PBEsol ΔSCF on r²SCAN+rVV10 geometries gives a surface Hf atom (bonded to 5 O, and to F of the adsorbate; 0.9 Å below the adsorbate-free surface's top heavy atom) beside intact adsorbed NF3 on bare (001) surface of monoclinic HfO2 (coverage 0.95 × 10¹⁴ cm⁻²) (remark: its lab check passed, but had no case like this; the surface is metastable, as it has a lower form; at best metastable, as a reacted form is lower; less sure for a transition metal in a compound) a Hf 4f7/2 BE shift from the substrate signal of 0.13 eV.